Computed values

Compound	Case	Functional	Remark	Mean net atomic charge (Bader) of added Br with 1 Sn neighbors [e]	d(Br-Sn), mean for added Br bonded to 1 Sn [Å]
hydroxylated rutile SnO2(110), with 4.7 terminal OH and 4.7 bridging OH per nm², after replacing 4.7 OH per nm² by Br	1.29 nm² cell	r²SCAN+rVV10	sensitive to the slab's thickness	-0.52	2.553